DD-RSH-CAM gives Ti incorporated on the La sublattice in rhombohedral perovskite lanthanum aluminate (remark: this method missed its lab check) a highest stable charge q of 1 e and a lowest stable charge state of -1 e.
r2SCAN+rVV10 predicts that Mn substituting for Si at the coincidence interface of C54 TiSi2(001) with two sheets of graphene (one solute atom per 0.59 nm², matched at 1:4 surface cells, rotated by 0.1°, graphene strained by -2.8% and -3.4%, with a the shortest axis and c the longest) (remark: the same calculation in r2SCAN missed its lab check; an idealized interface, with no sites tried inside the graphene; the fracture surfaces are metastable) has a ΔW_sep per solute atom (Rice-Wang), solute on the TiSi2 fracture surface, negative for embrittlement of 0.04 eV and a solute effect on work of separation, ΔW_sep per unit area, solute on the TiSi2 cleavage surface of 0.01 J/m².